Task: estimate the PET-OMat-S (machine-learned potential) result for TiReTe₄ (titanium rhenium telluride) (space group Pmmn) (remark: doubtful: it includes the strain energy of another functional's geometry).
Answer: formation energy per atom -0.28 eV per atom

Q: What does r²SCAN give for Ti3RhCo4Ir4 (space group P2/m)?
A: The formation energy per atom is -0.52 eV per atom.

Q: What does HSE06 give for Cs₄Au₂PSb (space group Amm2)?
A: The formation energy per atom is -0.52 eV per atom.

Q: What does MACE-MPA-0 (machine-learned potential) give for NiPd3InSn (space group P3m1)?
A: The formation energy per atom is -0.38 eV per atom.

Task: estimate the revTPSS result for In₂Ga₂PAs₃ (space group F-43m) (remark: doubtful: it includes the strain energy of another functional's geometry).
Answer: formation energy per atom -0.21 eV per atom

Task: estimate the PBEsol result for CuAg₆Sb₂ (copper silver antimonide) (space group P-62m).
Answer: formation energy per atom 0.15 eV per atom

Task: estimate the r²SCAN result for LiScPb2O6 (space group R3).
Answer: formation energy per atom -1.89 eV per atom

Q: What does r²SCAN give for Pb3Mg2Se2Te3 (space group Immm)?
A: The formation energy per atom is -0.77 eV per atom.